{"formula": "tetragonal titanium tetrafluoride", "sg": "I4/mmm, #139", "measured": "TiF4 (Pnma): density 2.8 g/cm³ (298 K)", "xc": "optB86b-vdW", "calculated density [g/cm3]": 3.32, "formation energy with respect to competing phases [meV per atom]": 54}